Computed values

Formula, Space group, Case, Functional, Remark, Result
C₃GeSi₁₀, R3m, -, DFT-r2SCAN, -, D(E) averaged from about 0.4 eV below to about 0.4 eV above E_F 0.119 states/eV per atom
BiTeO, I4/mmm, -, BEEF-vdW, -, calculated E_g 0.00 eV
CdNiC2O6, R-3, -1% biaxial strain in the (0001) plane, DFT-r2SCAN, -, volume 10.1 Å^3/atom
MgTiZnPt, F4̄3m, -, DFT-HSE06, -, calculated E_g 0.00 eV
In3GaAs2Sb2, Cm, -, DFT-PBEsol, -, volume 29.8 Å^3/atom
HfSn₃SSe₇, P3m1, "+2.4% equibiaxial strain in (0001), other strain components zero", r2SCAN+D3(BJ), -, strain energy 12.84 meV/atom; direction-averaged in-plane stress σ_ip (positive for tension) 3.162 GPa
RbHg4P2Bi, R-3m, -, r2SCAN+SOC, -, D(E) averaged from about 0.2 eV below to about 0.2 eV above E_F 0.207 states/eV per atom
ZrCdNAs, R3̄m, in the ThCdNAs lattice, PBEsol+SOC, -, D(E) averaged from about 0.2 eV below to about 0.2 eV above E_F 0.157 states/eV per atom
ScAs₃Se₄Te₂, Cm, -, rVV10, without LO-TO splitting, highest optical phonon frequency at Γ 251 cm^-1
Y₂InSi, Amm2, -, DFT (LDA), -, D(E) averaged from about 0.2 eV below to about 0.2 eV above E_F 0.699 states/eV per atom
Sr₆S₅Se, C2/m, biaxially strained by +2.25% in the (001) plane, MACE-MPA-0 (machine-learned potential), -, volume 29.2 Å^3/atom
La₂RuPd, P4/mmm, -, DFT-PBEsol, -, softest optical mode frequency at q = 0 (negative if unstable) 49.24 cm^-1
Sn₂AsTe, R3̄m, -, optB86b-vdW, -, enthalpy of formation -0.18 eV atom⁻¹
ordered MgHf₀.₅Zr₁.₅In₃, I4mm, -, DFT-r2SCAN, -, volume 22.0 Å^3/atom
Ga₅P₂AsBi₂, C2, -, optPBE-vdW, -, enthalpy of formation -0.18 eV atom⁻¹
Fr₂CuAgTiS₄, C222, +2% uniaxial strain parallel to [010], DFT-r2SCAN, -, volume 27.8 Å^3/atom
ordered Al₀.₅In₀.₅GaNAs, Pm, biaxially strained by +4.5% in the (001) plane, DFT-r2SCAN, -, maximum distance from Ga to its first-shell neighbors 2.071 Å; relative change in the (001) interplanar spacing -2.967 %
S (sulfur), P3₂21, -, HSE06+D3, -, softest optical mode frequency at q = 0 (negative if unstable) 14.45 cm^-1
ScKF4, P4/mmm, -, rev-vdW-DF2, doubtful, harmonic average of the effective mass of holes over crystal directions 2.253 m_e
Rb₂SrCd₂O₄, C2/m, in the Rb₂BaCd₂O₄ lattice, DFT-r2SCAN, -, mean distance to the closest neighbouring atom 2.362 Å; mean distance d_avg of the 6 nearest atoms from the Sr site 2.619 Å
Ga₃BN₃P, P3m1, -, TM, doubtful: the cell isn't fully relaxed, calculated E_g 0.43 eV
CaPd₂As₄, I4/mmm, -, rev-vdW-DF2, -, enthalpy of formation -0.28 eV atom⁻¹
CsPbI₃ (cesium lead iodide), I4/mcm, -, GLLB-SC, -, calculated E_g 2.64 eV
ordered Zn₀.₂₅Cd₀.₅Hg₀.₂₅S₀.₇₅Se₀.₂₅, Pm, -, DFT-PBEsol, -, volume 24.2 Å^3/atom
Sr2LaTaO6, R-3, -, DFT-PBEsol, -, softest optical mode frequency at q = 0 (negative if unstable) 77.81 cm^-1; ⟨ε_∞⟩ 4.477; direction-averaged n(0) 2.116; n_e − n_o -0.025
CsNaSeF₆, P312, biaxially strained by -1% in the (0001) plane, DFT-HSE06, -, calculated E_g 5.83 eV
ordered Hg₀.₈Cd₀.₂S, I4̄m2, -, DFT (LDA), -, enthalpy of formation -0.32 eV atom⁻¹
RbLaO₂, R3̄m, -, LAK, -, harmonic average of the effective mass of holes over crystal directions 1.265 m_e
In2AlGaS6, P1, on the lattice of In2AlGaSe6, DFT-PBEsol, -, mean distance to the closest neighbouring atom 2.301 Å; average S-site bond length (first coordination sphere) 2.413 Å
In₂SbAlP₃As, Pm, -, DFT (LDA), -, D(E) averaged from about 0.4 eV below to about 0.4 eV above E_F 0.130 states/eV per atom
In₃Al₄Sb₇, R3m, -, HISS+SOC, -, volume 31.2 Å^3/atom
YBiO₄, I4₁/amd, -, SOGGA, -, electron band mass 0.25 m_e